Calculated properties

We ran r²SCAN on r²SCAN+rVV10 geometries on a surface Mo atom (bonded to 10 Mo, and to Cl of the adsorbate; level with the adsorbate-free surface's top heavy atom; one of 6 alike) beside reacted WOCl4 (split into Cl3OW (on Mo) and Cl (on Mo)) on Mo(110) (clean surface) (coverage 0.89 per nm²) (remark: other products may be lower) and found that its Bader effective charge of molybdenum in the ground state is 0.13 e, its q<sub>Bader</sub>(Mo) with the core hole (hole charge included) is -0.30 e and its range of initial-state Mo 3d5/2 core-level shifts among like atoms (max − min) is 0.07 eV.
When densified a-SiO<sub>2</sub> with one extra Mo atom (charge +1, mean over cells) is calculated with r2SCAN (remark: the glass is a bond-switching model), the Mo Bader charge, initial configuration of migration is 1.20 e, the total magnetic moment in the initial state of migration is 4 Bohr magnetons, the NN distance of Mo (initial state, IS, of the migration path) is 2.08 Å and the E<sub>strain</sub> of the glass (initial state of migration) is 3.19 eV.
When Mo interstitial migration in N<sub>3</sub>Nb<sub>4</sub> (#139) is calculated with r2SCAN, the QTAIM (Bader) net atomic charge of Mo at the saddle point is 0.33 e, the transition-state molybdenum magnetic moment is 0 Bohr magnetons, the relaxation volume ΔV<sub>rel</sub> at the transition state is 24.7 Å^3, the shortest Mo–N separation in the transition-state geometry is 1.90 Å and the shortest Mo–Nb separation in the transition-state geometry is 2.23 Å.
We ran r2SCAN on an extra Mo atom in amorphous La2Si2O7 (charge +4, mean over cells) (remark: a learned potential made the glass; a saddle is unconfirmed) and found that its Bader atomic charge of Mo at the TS of the hop is 2.21 e, its N↑ − N↓ at the saddle point of migration is 2 Bohr magnetons, its first-neighbor distance of Mo at the saddle point for migration is 1.89 Å and its E<sub>strain</sub> of the glass (transition state of migration) is 13.60 eV.
We ran r2SCAN on cleavage through a sheet of Mo on Ru sites in the (0001) plane of Ru (#194) (3.95 Mo per nm² or 1 per 4 primitive cells of the plane, neutral cell, cut between atomic planes 2.13 Å apart, with Mo in the crystal before cleaving) and found that its q<sub>Bader</sub>(Mo) is 0.84 e, its shortest Mo-Ru interatomic distance is 2.664 Å and its expansion perpendicular to the sheet is -0.01 Å.
When Mo migration by the interstitial mechanism in Ni3Si (Pm-3m) is calculated with r2SCAN, the Bader charge on Mo in the most stable configuration is 0.74 e, the Mo magnetic moment in the lowest-energy configuration is 0.14 Bohr magnetons, the relaxation volume in the lowest-energy state is 25.4 Å^3, the closest Mo-Ni contact in the lowest-energy structure is 2.51 Å and the closest Mo-Si contact in the lowest-energy structure is 2.61 Å.
We ran r2SCAN on C on S's site next to Re on Mo's site in 2H-MoS2 (P63/mmc) (2H polytype, at the measured lattice, charge -1, atom: Mo with 1 C at 2.05 Å and 5 S at 2.41 to 2.42 Å, 2.1 Å from the defect) and found that its ground-state partial charge on molybdenum from Bader analysis is 1.32 e and its change in Mo Bader charge relative to the perfect crystal is 0.06 e.
We ran r2SCAN on Mo interstitial in a-WO<sub>3</sub> (charge +6, mean over cells) (remark: a learned potential made the glass; a saddle is unconfirmed) and found that its Bader atomic charge of Mo at the TS of the hop is 2.70 e, its N↑ − N↓ at the saddle point of migration is 0.0 Bohr magnetons, its first-neighbor distance of Mo at the saddle point for migration is 1.67 Å and its E<sub>strain</sub> of the glass (transition state of migration) is 15.13 eV.